[PBEsol on HSE06 geometries] m-zirconium oxide, hydrogen–niobium complex (H_i–Nb_Zr), charge -1, spin 1/2, about C1 symmetry, nucleus: O with 3 Zr at 2.09 to 2.25 Å, 1 H at 2.16 Å and 1 Nb at 2.18 Å, 2.18 Å from the atom with the most spin: ¹⁷O A_iso = 3.33 MHz, anisotropic ¹⁷O hyperfine coupling constant b (A∥ = a + 2b) = -2.81 MHz, ¹⁷O C_Q = -1.44 MHz, atomic spin population (Voronoi partitioning) = 0.026 electrons
[HSE] magnesia (MgO), vacancy–titanium complex (V_Mg–Ti_Mg), charge +1, spin 1/2, about Cs symmetry, nucleus: O with 6 Mg at 2.08 to 2.15 Å, 2.96 Å from the atom with the most spin (remark: HSE06, which gave the structure, may spread the hole too far): ¹⁷O A_iso = -1.25 MHz, anisotropic ¹⁷O hyperfine coupling constant b (A∥ = a + 2b) = -3.71 MHz, ¹⁷O C_Q = -0.59 MHz, asymmetry of the EFG tensor = 0.63, atomic spin population (Voronoi partitioning) = 0.020 electrons, PAW-sphere p spin population of the atom = 0.018 electrons
[DD-PBE0 on HSE06 geometries] monoclinic hafnium dioxide, copper–zirconium complex (Cu_i–Zr_Hf), charge 0, spin 1/2, about C1 symmetry, nucleus: O with 3 Hf at 2.10 to 2.29 Å, 1 Cu at 2.19 Å and 1 Zr at 2.24 Å, 2.24 Å from the atom with the most spin (remark: this charge is never the stable one): ¹⁷O A_iso = -40.8 MHz, anisotropic ¹⁷O hyperfine coupling constant b (A∥ = a + 2b) = -10.1 MHz, ¹⁷O C_Q = 1.29 MHz, atomic spin population (Voronoi partitioning) = 0.072 electrons
[HSE] beta-gallia in C2/m, zirconium–calcium complex (Zr_Ga–Ca_Ga), charge +1, spin 1/2, on the Ga site with 6 O at a mean 2.00 Å and the Ga site with 6 O at a mean 2.00 Å, about C1 symmetry, nucleus: O with 3 Ga at 1.84 to 1.97 Å, 2.77 Å from the atom with the most spin: ¹⁷O A_iso = -14.1 MHz, anisotropic ¹⁷O hyperfine coupling constant b (A∥ = a + 2b) = -11.6 MHz, ¹⁷O C_Q = 4.19 MHz, asymmetry of the EFG tensor = 0.49, atomic spin population (Voronoi partitioning) = 0.065 electrons, s-orbital spin population in the atom's PAW sphere = 0.002 electrons
[PBEsol on HSE06 geometries] zircon-type hafnium orthosilicate, substitutional nickel impurity at the hafnium site, charge -1, spin 3/2, about Cs symmetry, nucleus: O with 1 Si at 1.63 Å, 1 Ni at 2.10 Å and 1 Hf at 2.21 Å, 2.1 Å from the atom with the most spin, mean of 2 alike: ¹⁷O A_iso = -28.5 MHz, anisotropic ¹⁷O hyperfine coupling constant b (A∥ = a + 2b) = -5.95 MHz, atomic spin population (Voronoi partitioning) = 0.108 electrons
[r2SCAN on HSE06 geometries] HfZrO4 in Pc, La on Hf's site next to Sc on Hf's site, polar orthorhombic phase, Hf and Zr in alternate (001) planes, charge -1, spin 1/2, about C1 symmetry, nucleus: O with 1 O at 2.08 Å, 2 Zr at 2.17 to 2.29 Å, 1 Hf at 2.20 Å and 1 Sc at 2.31 Å, 2.08 Å from the atom with the most spin (remark: this charge is never the stable one; in a test radical the isotropic part was over 25% off the all-electron value): ¹⁷O A_iso = -95.8 MHz, anisotropic ¹⁷O hyperfine coupling constant b (A∥ = a + 2b) = -63.5 MHz
[r2SCAN on HSE06 geometries] alpha-quartz SiO2 in P3221, Ga on Si's site next to S on O's site, charge 0, spin 1/2, about C1 symmetry, nucleus: O with 2 Si at 1.61 to 1.62 Å, 3.07 Å from the atom with the most spin (remark: in a test radical the isotropic part was over 25% off the all-electron value): ¹⁷O A_iso = -4.10 MHz, anisotropic ¹⁷O hyperfine coupling constant b (A∥ = a + 2b) = -1.86 MHz
[DD-PBE0 on HSE06 geometries] argutite (germanium oxide), vacancy–arsenic complex (V_O–As_Ge), charge 0, spin 1/2, about Cs symmetry, nucleus: O with 3 Ge at 1.85 to 1.94 Å, 1.94 Å from the atom with the most spin (remark: this charge is never the stable one): ¹⁷O A_iso = -75.5 MHz, anisotropic ¹⁷O hyperfine coupling constant b (A∥ = a + 2b) = -10.6 MHz, ¹⁷O C_Q = 7.71 MHz, atomic spin population (Voronoi partitioning) = 0.069 electrons
[PBEsol on HSE06 geometries] cubic indium sesquioxide, titanium–nitrogen complex (Ti_In–N_O), charge +3, spin 1/2, on the In site with 6 O at a mean 2.19 Å, about C1 symmetry, nucleus: O with 4 In at 2.11 to 2.27 Å, 3.41 Å from the atom with the most spin: ¹⁷O A_iso = -2.21 MHz, anisotropic ¹⁷O hyperfine coupling constant b (A∥ = a + 2b) = -3.01 MHz, ¹⁷O C_Q = 1.86 MHz, atomic spin population (Voronoi partitioning) = 0.018 electrons
[DD-PBE0 on HSE06 geometries] theta-Al2O3 in C2/m, interstitial H next to interstitial H, charge -1, spin 1/2, about C1 symmetry, nucleus: O with 4 Al at 1.83 to 2.01 Å, 2.24 Å from the atom with the most spin (remark: this charge is never the stable one): ¹⁷O A_iso = -26.6 MHz, anisotropic ¹⁷O hyperfine coupling constant b (A∥ = a + 2b) = -5.30 MHz, ¹⁷O C_Q = -1.03 MHz, atomic spin population (Voronoi partitioning) = 0.029 electrons
[PBEsol on HSE06 geometries] rutile stannic oxide in P42/mnm, substitutional platinum impurity at the tin site, charge +1, spin 1/2, about D2h symmetry, nucleus: O with 1 Pt at 2.00 Å and 2 Sn at 2.08 to 2.11 Å, 2.0 Å from the atom with the most spin, mean of 4 alike: ¹⁷O A_iso = -2.18 MHz, anisotropic ¹⁷O hyperfine coupling constant b (A∥ = a + 2b) = -7.70 MHz, ¹⁷O C_Q = 7.83 MHz, atomic spin population (Voronoi partitioning) = 0.048 electrons
[PBEsol on HSE06 geometries] bixbyite yttrium(III) oxide, vacancy–zirconium complex (V_O–Zr_Y), charge 0, spin 1/2, on the Y site with 6 O at a mean 2.28 Å, about C1 symmetry, nucleus: O with 4 Y at 2.23 to 2.30 Å, 4.28 Å from the atom with the most spin: ¹⁷O A_iso = -4.90 MHz, anisotropic ¹⁷O hyperfine coupling constant b (A∥ = a + 2b) = -2.19 MHz, ¹⁷O C_Q = -0.83 MHz, atomic spin population (Voronoi partitioning) = 0.038 electrons